Simulation summary

We ran harmonic transition-state theory on r2SCAN+rVV10//rev-vdW-DF2 on the reaction Al(CH3)3* → Al(CH3)2* + CH3* on Rh(111) precovered with 6.0 Cl per nm² (1.01 nm² cell) (remark: the same calculation in rev-vdW-DF2 missed its lab check on clean surfaces' barriers; the layer rearranges into a higher form than its reference, and a lower one may exist; any barrier to entering the layer is left out; the slab's lower magnetic state isn't used; may be too fast, as any rise to the separated fragments isn't counted) and found that its log₁₀ of the reaction probability per gas-surface collision at 300 °C, without blocking by the layer is 0.0. We ran harmonic transition-state theory on r2SCAN+rVV10//rev-vdW-DF2 on the dissociation of adsorbed MoOCl3 into adsorbed MoOCl2 and Cl on C2H5-precovered Mo(110) (3.6 C2H5 per nm²) (slab cell with a surface area of 1.12 nm²) (remark: the same calculation in rev-vdW-DF2 missed its lab check on clean surfaces' barriers; the layer rearranges into a higher form than its reference, and a lower one may exist; may be too fast, as any rise to the separated fragments isn't counted; further bonds break past the saddle) and found that its log₁₀ of the reaction probability per gas-surface collision at 300 °C, without blocking by the layer is 0.0. When *Si2H6 → *SiH3SiH2 + *H on Ru(10-15) predosed with oxygen to 8.9 atoms nm⁻² (slab cell with a surface area of 1.35 nm²) is calculated with harmonic transition-state theory on r2SCAN+rVV10//rev-vdW-DF2 (remark: the same calculation in rev-vdW-DF2 missed its lab check on clean surfaces' barriers; the search may have missed a lower arrangement of the layer; the barrier may be too low, as DFT didn't follow the whole path), the log₁₀ of the reaction probability per gas-surface collision at 300 °C, without blocking by the layer is 0.0.